Simulation summary

When SnPtSr (Pnma) is calculated with DFT (r2SCAN), the E_f is -0.94 eV per atom. When CdCu₂SiSe₄ (I4̄2m) is calculated with hybrid DFT (HSE06), the theoretical electronic band gap is 1.55 eV.